First-principles data

[r²SCAN ΔSCF on r²SCAN+rVV10 geometries] bare RuAl(110), Si atom (bonded to 4 C) of intact adsorbed SiMe4, coverage 1.00 per nm² (remark: not checked against measurements; the hole is probably overscreened in this small cell): core-level Si 2p3/2 binding-energy shift (relative to Si bonded to 4 C in gaseous SiMe4, after adding the adsorbate-free surface's work function) = -0.63 eV, final-state (screening) part of the Si 2p3/2 shift (relative to Si bonded to 4 C in gaseous SiMe4, after adding the adsorbate-free surface's work function) = -1.63 eV
[PBEsol ΔSCF on r²SCAN+rVV10 geometries] clean Si-Co-Si trilayer-terminated CoSi2(111), Si atom (bonded to 2 H and 2 N, and to Co of the surface) of intact adsorbed SiH2(NMe2)2, θ = 0.91 nm⁻² (remark: not checked against measurements; partly dissociated, with a bond stretched by over 18%): core-level Si 2p3/2 binding-energy shift (relative to Si bonded to 2 H and 2 N in gaseous SiH2(NMe2)2, after adding the adsorbate-free surface's work function) = -1.12 eV
[r²SCAN ΔSCF on r²SCAN+rVV10 geometries] amorphous Al2O3 with 7.2 F per nm², Si atom (bonded to N and 3 C) of intact adsorbed SiMe3(NMe2), coverage 0.90 per nm² (remark: not checked against measurements; one small patch, and a learned potential made the glass; the surface is metastable, as it has a lower form; a bond of the surface opens): Si 2p3/2 binding energy shift with respect to Si bound to one N and 3 C in gaseous (dimethylamino)trimethylsilane = 1.49 eV, initial-state part of the Si 2p3/2 shift (relative to Si bonded to N and 3 C in gaseous SiMe3(NMe2)) = 2.24 eV, final-state (screening) part of the Si 2p3/2 shift (relative to Si bonded to N and 3 C in gaseous SiMe3(NMe2)) = -0.75 eV
[PBEsol ΔSCF on r²SCAN+rVV10 geometries] low-cristobalite SiO2 (101) facet terminated by single silanols at 4.9/nm², Si atom (in C4H12NOSi; bonded to H, O and N, and to O of the surface) of the adsorbed product of the step O-SiH2(NEt2)* + N2O → O-SiH(NEt2)(OH)* + N2 (earlier: SiH2(NEt2)2 binds at O-H and loses NEt2 as HNEt2), θ = 0.61 nm⁻² (remark: not checked against measurements; the product may have lower forms): core-level Si 2p3/2 binding-energy shift (relative to Si bonded to 2 H and 2 N in gaseous SiH2(NEt2)2) = 1.36 eV
[r²SCAN ΔSCF on r²SCAN+rVV10 geometries] β-Si3N4(10-10) surface with 4.5 NH2 and 4.5 NH groups per nm², Si atom (in C3H9Si; bonded to 3 C, and to N of the surface) of the adsorbed product of the step N-H* + SiMe3(NMe2) → N-SiMe3* + HNMe2, θ = 0.76 nm⁻² (remark: not checked against measurements; the product may have lower forms): Si 2p3/2 binding energy shift with respect to Si bound to one N and 3 C in gaseous (dimethylamino)trimethylsilane = -0.79 eV, initial-state part of the Si 2p3/2 shift (relative to Si bonded to N and 3 C in gaseous SiMe3(NMe2)) = 0.12 eV, final-state (screening) part of the Si 2p3/2 shift (relative to Si bonded to N and 3 C in gaseous SiMe3(NMe2)) = -0.91 eV
[PBEsol ΔSCF on r²SCAN+rVV10 geometries] amorphous HfO2 surface at a coverage of 6.7 OH per nm², Si atom (in Cl3Si; bonded to 3 Cl, and to O of the surface) of reacted SiCl4 (split into Cl3Si (on O) and Cl (on Hf)), θ = 0.84 nm⁻² (remark: not checked against measurements; one small patch, and a learned potential made the glass; other products may be lower): ΔBE(Si 2p3/2) vs. gas-phase SiCl4 (reference Si bonded to 4 Cl) = -2.22 eV
[RPBE ΔSCF on r²SCAN+rVV10 geometries] bare TiN(100), Si atom (bonded to N and 3 C) of intact adsorbed trimethyl(pyrrolidino)silane, coverage 0.86 per nm² (remark: not checked against measurements; the hole is probably overscreened in this small cell): core-level Si 2p3/2 binding-energy shift (relative to Si bonded to N and 3 C in gaseous SiMe3(NC4H8), after adding the adsorbate-free surface's work function) = -0.64 eV
[r²SCAN ΔSCF on r²SCAN+rVV10 geometries] bare Cu(111), Si atom (bonded to 3 H, and to 3 Cu of the surface) of intact adsorbed SiH3, coverage 1.14 per nm² (remark: not checked against measurements): shift in Si 2p3/2 core ionisation energy (binding energy plus adsorbate-free surface work function) relative to silicon attached to 4 H in SiH4 gas = -2.67 eV, silicon 2p3/2 chemical shift (initial-state part, relative to silicon bonded to 4 H in SiH4 vapour, after adding the work function of the surface without adsorbates) = 0.88 eV, core-hole relaxation component of the silicon 2p3/2 binding energy shift relative to Si bonded to 4 H in an isolated SiH4 molecule, vacuum-aligned by adding the work function of the adsorbate-free slab = -3.55 eV
[PBEsol ΔSCF on r²SCAN+rVV10 geometries] clean AlN(10-10) slab, Si atom (in C3H9Si; bonded to 3 C, and to N of the surface) of reacted SiMe4 (split into C3H9Si (on Al and N) and CH3 (on Al)), θ = 1.08 nm⁻² (remark: not checked against measurements; other products may be lower): core-level Si 2p3/2 binding-energy shift (relative to Si bonded to 4 C in gaseous SiMe4) = 0.09 eV
[r²SCAN ΔSCF on r²SCAN+rVV10 geometries] clean (010)-oriented NiSi surface (Pnma convention, b shorter than a and c), Si atom (bonded to 2 H and I, and to Si of the surface) of intact adsorbed SiH2I2, θ = 0.89 nm⁻² (remark: not checked against measurements; the thin slab distorts; the surface is metastable, as it has a lower form; partly dissociated, with a bond stretched by over 18%; at best metastable, as a reacted form is lower): ΔBE(Si 2p3/2) vs. Si bonded to 2 H and 2 I in SiH2I2(g) after adding Φ of the adsorbate-free surface = -2.87 eV, initial-state component of the Si 2p3/2 chemical shift with respect to silicon bonded to 2 hydrogen and 2 iodine atoms in gaseous SiH2I2, after adding the work function of the surface before adsorption = -0.36 eV, final-state (screening) part of the Si 2p3/2 shift (relative to Si bonded to 2 H and 2 I in gaseous SiH2I2, after adding the adsorbate-free surface's work function) = -2.51 eV
[r²SCAN ΔSCF on r²SCAN+rVV10 geometries] bare Mo(110) surface, Si atom (bonded to 2 N and 2 C) of intact adsorbed SiMe2(NMe2)2, θ = 0.89 nm⁻² (remark: not checked against measurements; at best metastable, as a reacted form is lower; the hole is probably overscreened in this small cell): core-level Si 2p3/2 binding-energy shift (relative to Si bonded to 2 N and 2 C in gaseous SiMe2(NMe2)2, after adding the adsorbate-free surface's work function) = 0.85 eV, final-state (screening) part of the Si 2p3/2 shift (relative to Si bonded to 2 N and 2 C in gaseous SiMe2(NMe2)2, after adding the adsorbate-free surface's work function) = -1.96 eV
[PBEsol ΔSCF on r²SCAN+rVV10 geometries] H-terminated Si(100)-(2×1) (one H per dimer atom), Si atom (in C3H9Si; bonded to 3 C, and to Si of the surface) of the adsorbed product of the step Si-H* + SiMe3(NMe2) → Si-SiMe3* + HNMe2, θ = 0.85 nm⁻² (remark: not checked against measurements; the product may have lower forms): Si 2p3/2 binding energy shift with respect to Si bound to one N and 3 C in gaseous (dimethylamino)trimethylsilane = -1.33 eV
[r²SCAN ΔSCF on r²SCAN+rVV10 geometries] bare Ru(0001), Si atom (bonded to 2 N and 2 C) of intact adsorbed SiMe2(NMe2)2, coverage 0.99 per nm² (remark: not checked against measurements; the hole is probably overscreened in this small cell): core-level Si 2p3/2 binding-energy shift (relative to Si bonded to 2 N and 2 C in gaseous SiMe2(NMe2)2, after adding the adsorbate-free surface's work function) = 1.07 eV, final-state (screening) part of the Si 2p3/2 shift (relative to Si bonded to 2 N and 2 C in gaseous SiMe2(NMe2)2, after adding the adsorbate-free surface's work function) = -1.92 eV
[HSE06 ΔSCF on r²SCAN+rVV10 geometries] amorphous InGaZnO4 surface at a coverage of 6.9 OH per nm², Si atom (in H8NSi3; bonded to 2 H and N, and to O of the surface) of reacted trisilylamine (split into H8NSi3 (on O) and H (on Ga)), θ = 0.86 nm⁻² (remark: not checked against measurements; one small patch, and a learned potential made the glass; the surface is metastable, as it has a lower form; other products may be lower): Si 2p3/2 core-level shift with respect to gaseous SiH3(NSi2H6) (its Si bound to 3 H and N) = -0.88 eV
[RPBE ΔSCF on r²SCAN+rVV10 geometries] bare W(110) surface, Si atom (in C5H16NSi2; bonded to N and 2 C, and to 2 W of the surface) of reacted SiMe3(NHSiMe3) (split into C5H16NSi2 (on W) and CH3 (on W)), θ = 0.88 nm⁻² (remark: not checked against measurements; other products may be lower): core-level Si 2p3/2 binding-energy shift (relative to Si bonded to N and 3 C in gaseous SiMe3(NHSiMe3), after adding the adsorbate-free surface's work function) = -0.85 eV
[r²SCAN ΔSCF on r²SCAN+rVV10 geometries] Ir(111) slab with a p(2×2) array of O adatoms in threefold fcc positions (¼ monolayer), Si atom (bonded to 3 N and H) of intact adsorbed SiH(NMe2)3, θ = 0.98 nm⁻² (remark: not checked against measurements; at best metastable, as a reacted form is lower): core-level Si 2p3/2 binding-energy shift (relative to Si bonded to H and 3 N in gaseous SiH(NMe2)3, after adding the adsorbate-free surface's work function) = 0.52 eV, initial-state part of the Si 2p3/2 shift (relative to Si bonded to H and 3 N in gaseous SiH(NMe2)3, after adding the adsorbate-free surface's work function) = 2.60 eV, final-state (screening) part of the Si 2p3/2 shift (relative to Si bonded to H and 3 N in gaseous SiH(NMe2)3, after adding the adsorbate-free surface's work function) = -2.08 eV